First-principles data

Formula	Symmetry	System	Functional	Remark	Result
D019 WIr3	P63/mmc	Pd substituting for Ir, 1 in 18	r²SCAN+SOC	-	near-Fermi-level density of states (DOS, window half-width ≈ 0.4 eV) 0.583 states/eV per atom
Cu7 In6	R-3m, No. 166	-	HSE	-	calculated bandgap 0.00 eV
I2 O1 Th1	R3m, No. 160	-	DFT-LDA	-	harmonic average of the effective mass of holes over crystal directions 0.482 m0
Ni1 O3 Pt1(11-20) slab	R-3, No. 148	slab thickness = 7.7 Å	r²SCAN	not the ground state	E_surf 1.89 J/m²